{"formula": "calcium indium silicide (CaIn₂Si₂)", "sg": "#99", "case": "biaxially strained by +1% in the (001) plane", "xc": "MACE-MPA-0 (machine-learned potential)", "volume [Å³ per atom]": 28.5}
{"formula": "strontium bismuth niobium oxide (Sr₂BiNbO₆)", "sg": "#38", "xc": "SevenNet-0+D3(BJ) (machine-learned potential)", "lowest optical phonon at the zone centre (negative if imaginary) [cm⁻¹]": 29.57}
{"formula": "sodium nickel chloride (Na₂NiCl₄)", "sg": "#141", "case": "ferromagnetic", "xc": "DFT (PBEsol)", "lattice constant a [Å]": 7.771, "lattice constant c [Å]": 10.46, "density [g/cm³]": 2.592, "mean distance to the nearest neighbour [Å]": 2.386}
{"formula": "ordered Sn₃PbS₀.₅Se₂.₅Te", "sg": "#6", "xc": "GLLB-SC", "remark": "doubtful: the k-points may have missed a band edge, or a crossing of bands", "calculated band gap [eV]": 1.35}
{"formula": "NaLaZr2O6", "sg": "Imm2", "case": "+3.6% shear strain between [010] and [001]", "xc": "DFT (PBE)", "mean distance to the nearest neighbour [Å]": 2.155, "shortest distance from La to its first shell of neighbours [Å]": 2.366, "longest distance from La to its first shell of neighbours [Å]": 2.471}
{"formula": "AlB2-type holmium diboride", "xc": "r2SCAN meta-GGA", "mean Fermi velocity [10⁵ m/s]": 5.830, "largest spin moment on one atom [μB]": 3.965}
{"formula": "ordered ZnTe₀.₇₅S₀.₂₅", "sg": "#8", "xc": "r2SCAN meta-GGA", "hole mass (harmonic mean over directions) [m_e]": 0.289}
{"formula": "gold antimonide (Au₅Sb)", "sg": "#155", "case": "(0001) plane strained biaxially by +1.6%, remaining dimensions unchanged", "xc": "DFT (PBEsol)", "calculated band gap [eV]": 0.00}
{"formula": "barium zirconium tin oxide (Ba₂ZrSnO₆)", "sg": "#123", "case": "(110) plane strained biaxially by +2.4%, remaining dimensions unchanged", "xc": "SevenNet-0 (machine-learned potential)", "energy relative to the unstrained cell [meV/atom]": 17.57, "mean in-plane stress, positive in tension [GPa]": 7.332}
{"formula": "yttrium indium nitride (Y₂InN₃)", "sg": "#71", "xc": "DFT (PBEsol)", "calculated smallest direct gap [eV]": 1.556}
{"formula": "silver gold chloride (Ag₂AuCl₃)", "sg": "#164", "xc": "PET-OMat-S (machine-learned potential)", "volume [Å³ per atom]": 22.0}
{"formula": "chromic anhydride (CrO₃)", "sg": "#40", "case": "ε_[100] = +1%, uniaxial", "xc": "r2SCAN+D3(BJ)", "remark": "doubtful", "mean electron mass [electron masses]": 7.83}